Calculated properties

formula & space group & system & functional & net moment [μB/atom] \\
\hline
DyLi2Pb & Fm-3m & on the lattice of DyPd2Pb & HISS & 1.00 \\